r²SCAN predicts that Mo4Mg3Na2O16 in No. 1 (remark: or more) has a largest principal value of the conduction-band effective mass tensor of 50 mₑ and a hole effective mass in the heaviest direction of 50 mₑ.
r²SCAN predicts that orthorhombic TiY2O5 (remark: or more) has a largest principal value of the conduction-band effective mass tensor of 50 mₑ and a hole effective mass in the heaviest direction of 50 mₑ.
a calculation of effective masses (r²SCAN on HSE06's structure, without spin-orbit coupling) predicts that monoclinic aluminum niobate (remark: or more) has a largest principal value of the conduction-band effective mass tensor of 50 mₑ.
a calculation of effective masses (r²SCAN on HSE06's structure, without spin-orbit coupling) predicts that Pb4ZrTi3O12 (PZT 25/75) in No. 107 (remark: or more) has a largest principal value of the conduction-band effective mass tensor of 50 mₑ.